Cs3Sc2PuS6 (C2/m); r²SCAN+rVV10; energy above hull 12 meV/atom; cohesive energy 4.73 eV/atom; density 4.74 g/cm³; formation energy with spin-orbit coupling -1.977 eV/atom
In2LaLiBr6 (P2_1/c, no. 14); r²SCAN+rVV10; quadrupole coupling size (La) 9.02 MHz; highest NQR line (La) 1.89 MHz; field gradient Vzz (In) -1.45 ×10²¹ V/m²; field gradient's asymmetry (In) 0.61; quadrupole coupling size (In) 27.0 MHz; highest NQR line (In) 4.37 MHz
Pd5Sb (Cmmm, no. 65); DFT-r2SCAN; shear modulus 42.6 GPa; Young's modulus 118 GPa; Poisson ratio 0.38; density 11.5 g/cm³; hydrostatic bulk modulus 169 GPa; universal anisotropy index 1.5
Cu2Pd2As (C2/c, no. 15); DFT-r2SCAN; permittivity at 633 nm (ε1) -4.0; permittivity at 633 nm (ε2) 19
AcNd2K3Te6 (C2/m, no. 12); r²SCAN+rVV10; nearest neighbours (Nd–Te) 3.20 Å; nearest neighbours (Ac–Te) 3.31 Å; nearest neighbours (K–Te) 3.45 Å
BiYO4 (P2/c, no. 13); DFT-HSE06; theoretical band gap 2.2 eV
Sn2PdAgF11 (C2/m, no. 12); DFT-r2SCAN; hole mass (along b) 1.9 m_e; hole mass (at 10° from the normal to the bc plane) 18 m_e
FeNi6Pd2 (C2/m); DFT-r2SCAN; bulk modulus 203 GPa
Ru2ThB2 (Fddd, no. 70); DFT-r2SCAN (remark: metallic, and in good metals electrons carry most of the heat); bulk over shear modulus 3.43; longitudinal sound speed 5.26 km/s; transverse sound speed 2.41 km/s; mean sound speed 2.71 km/s; Debye temperature 329 K; minimum lattice thermal conductivity 0.93 W/(m K)
Ba3Ca3As4P2 (P-62m); r²SCAN+rVV10; quadrupole coupling size (Ca) 1.25 MHz; highest NQR line (Ca) 0.261 MHz; field gradient Vzz (As) 28.2 ×10²¹ V/m²; field gradient's asymmetry (As) 0.00; quadrupole coupling size (As) 212 MHz; highest NQR line (As) 106 MHz
PtAgF6 (C2/m, no. 12); DFT-r2SCAN; volume 15 Å³ per atom
AlTeS3 (P2_1/c, no. 14); r²SCAN+rVV10; mean Bader basin volume (Al) 5.1 Å³; mean Bader basin volume (Te) 26.9 Å³; mean Bader basin volume (S) 31.0 Å³